As substituting for Te (site 1 of 4) in TiMoTe4 (space group P-3m1) (1 in 24) was studied in vdW-DF3-opt1, where its DOS within ~0.4 eV of EF equals 0.416 states/eV per atom.
Within mBEEF, the neutral Pt_Hf defect in CrB-type HfPt (periodic cell with 24 atoms) is found to have a DOS within ~0.4 eV of EF of 0.505 states/eV per atom.
Within r2SCAN meta-GGA, the Zr_Hf defect in cubic Ag3HfS4 (space group P-43m) (1 of 4 replaced) is found to have a DOS within ~0.4 eV of EF of 0.689 states/eV per atom.
tetragonal AsBaRu (space group P4/nmm) was studied in r2SCAN+SOC, where its DOS within ~0.4 eV of EF equals 0.615 states/eV per atom.
The Sb_S defect in 1T-NbS2 (space group P-3m1) (1 of 18 replaced) was studied in r2SCAN+rVV10, where its DOS within ~0.4 eV of EF equals 0.471 states/eV per atom.
Within r2SCAN meta-GGA, Sc4PAsSb2 (space group P2/m) is found to have a DOS within ~0.4 eV of EF of 0.188 states/eV per atom.
Y substituting for Zr in Zr2PdNi3In2 (space group P-4m2) (1 in 8) was studied in HSE06 hybrid DFT, where its DOS within ~0.4 eV of EF equals 0.502 states/eV per atom.
Within DFT (PBEsol), the neutral V_Si defect in trigonal Ga3NiSi2Y3 (space group P31m) (periodic cell with 27 atoms) is found to have a DOS within ~0.4 eV of EF of 0.426 states/eV per atom.